Simulation summary

Within r²SCAN+rVV10, hexagonal AgNbS2 [P63mc] is found to have a density ρ of 6.09 g/cm^3, a ΔE vs. competing phases of 44 meV atom⁻¹ and a cohesive energy per atom of 4.93 eV atom⁻¹.
rock-salt YAs [Fm-3m] was studied in r2SCAN, where its density ρ equals 5.51 g/cm^3, its ΔE vs. competing phases equals -293 meV atom⁻¹ and its density of states at the Fermi level equals 0.08 per eV per atom. When it is measured, the density is 5.59 g/cm³ (298 K).
Within r²SCAN+rVV10, rock-salt ScN [Fm-3m] is found to have a density ρ of 4.33 g/cm^3, a ΔE vs. competing phases of -289 meV atom⁻¹ and a cohesive energy per atom of 6.76 eV atom⁻¹. In the lab, it shows a density of 4.21 g/cm³ (B1) and a cohesive energy of 6.7 eV per atom (rock-salt).
orthorhombic CaSn2O5 [Pbam] was studied in r2SCAN, where its density ρ equals 5.62 g/cm^3, its ΔE vs. competing phases equals 36 meV atom⁻¹ and its cohesive energy per atom equals 5.08 eV atom⁻¹.
Within r2SCAN, tetragonal Ni14AlSi [P4/mmm] is found to have a density ρ of 8.56 g/cm^3, a ΔE vs. competing phases of 32 meV atom⁻¹, a cohesive energy per atom of 4.77 eV atom⁻¹ and a density of states at the Fermi level of 1.17 per eV per atom.
rhombohedral Zn3Cr3O8 [R-3m] was studied in r2SCAN, where its density ρ equals 5.50 g/cm^3, its ΔE vs. competing phases equals 23 meV atom⁻¹, its cohesive energy per atom equals 4.73 eV atom⁻¹ and its density of states at the Fermi level equals 0.25 per eV per atom.
orthorhombic Zn2TaN3 [Cmc21] was studied in r²SCAN+rVV10, where its density ρ equals 7.85 g/cm^3, its ΔE vs. competing phases equals -100 meV atom⁻¹ and its cohesive energy per atom equals 5.07 eV atom⁻¹.
Within r2SCAN, monoclinic Co2FeSe4 [C2/m] is found to have a density ρ of 6.67 g/cm^3, a ΔE vs. competing phases of 64 meV atom⁻¹, a cohesive energy per atom of 3.76 eV atom⁻¹ and a density of states at the Fermi level of 0.27 per eV per atom.